Simulation summary

According to r2SCAN meta-GGA, LuSb3O6 in R-3 has a modulus of rigidity (G) of 36 GPa and a Young's modulus of 87 GPa.

At the r2SCAN meta-GGA level, tetragonal NdTeF in P4/nmm, no. 129 shows a modulus of rigidity (G) of 40 GPa and a Young's modulus of 102 GPa.

According to r2SCAN meta-GGA, hexagonal Zr$_6$FeGa$_2$ in P$\bar{6}$2m, no. 189 has a modulus of rigidity (G) of 50 GPa and a Young's modulus of 130 GPa.

At the r2SCAN meta-GGA level, Zr3WN6 in Iba2 shows a modulus of rigidity (G) of 91 GPa and a Young's modulus of 229 GPa.

At the r2SCAN meta-GGA level, cubic Ti$_2$WGa in Fm$\bar{3}$m, no. 225 shows a modulus of rigidity (G) of 66 GPa and a Young's modulus of 175 GPa.

According to r²SCAN+rVV10, monoclinic Ag$_2$ZrF$_7$ in C2/c, no. 15 has a modulus of rigidity (G) of 21 GPa and a Young's modulus of 57 GPa.

According to r2SCAN meta-GGA, monoclinic Mn$_3$In$_2$Cl$_8$ in C2/m, no. 12 has a modulus of rigidity (G) of 6 GPa and a Young's modulus of 16 GPa.

At the r2SCAN meta-GGA level, monoclinic LaNb$_2$O$_6$ in C2/m, no. 12 shows a modulus of rigidity (G) of 61 GPa and a Young's modulus of 159 GPa.